{"compound": "Mg4PoSe3", "space_group": "R-3m, #166", "method": "r2SCAN", "shear modulus [GPa]": 40, "Young's modulus (Y) [GPa]": 98}
{"compound": "TiGe3Si8N16", "space_group": "Pm, #6", "method": "the study of doping limits (r2SCAN, against HSE06's band edges)", "n-type doping limit (E_CBM − EF) [eV]": -0.52}